First-principles data

BeZn3Se4 (P-43m), -1.5% uniaxial deformation along [001] / MS-B86bl / hole effective mass m_h* harmonically averaged over directions: 0.389 m₀ / total energy per atom referenced to zero strain: 1.405 meV/atom / σ (uniaxial, tension positive): -1.328 GPa
Pb3Cd3S2Te4 (P4mm) / DFT-PBEsol / volume: 28.1 Å³ per atom
TiIrCuIn (F-43m) / DFT-r2SCAN / volume: 15.5 Å³ per atom
In5AlN3P3 (P3m1) / MS-B86bl / calculated E_gap: 0.00 eV
TiMo2 (P63/mmc) / DFT-r2SCAN / density of states N(E) averaged over approximately E_F ± 0.4 eV: 0.693 states/eV per atom
Ba3Zn2Pb2Si2 (Cm) / MACE-MPA-0 (machine-learned potential) / arithmetic mean of the Voigt and Reuss shear moduli: 19.25 GPa / Hill Young's modulus E_H: 48.93 GPa / ν_VRH: 0.271 / polycrystalline P-wave velocity: 3.196 km/s / polycrystalline transverse sound velocity: 1.790 km/s / θ_D from elastic constants: 188.6 K
cesium hexafluororhenate(IV) (P-3m1) / DFT-PBEsol / arithmetic mean of the Voigt and Reuss shear moduli: 11.11 GPa / Hill Young's modulus E_H: 28.85 GPa / C11: 43.67 GPa / C12: 18.35 GPa / C13: 15.79 GPa / C33: 31.33 GPa
Ta4Ti5 (I4/mmm) / DFT (LDA) (remark: doubtful: it includes the strain energy of another functional's geometry) / formation enthalpy: 0.10 eV/atom
C6Br6 (P21/c) / r2SCAN50 / calculated E_gap: 6.24 eV
cadmium diarsenide (I4122), (100)-plane biaxial strain: +0.8% / DFT-r2SCAN / total energy per atom referenced to zero strain: 0.492 meV/atom / mean in-plane stress (negative in compression): 0.449 GPa
Ta2Mo8AlNi (P-1) / EAM (force field) / bulk modulus: 197 GPa
YLu3Cu4C4 (Cmmm) / r2SCAN+D3(BJ) / formation enthalpy: -0.31 eV/atom